Calculated properties

magnesium phosphide (Mg3P2) in P-3m1, (10-11) face, slab thickness = 12.5 Å | optB88-vdW | calculated band gap: 1.40 eV [experiment: bulk Mg3P2 (Ia-3): band gap = 1.6 eV (approximate value)]
SrGa2H2 in P-3m1, (11-20) face, slab thickness = 4.4 Å | WC | electron affinity (EA): 3.02 eV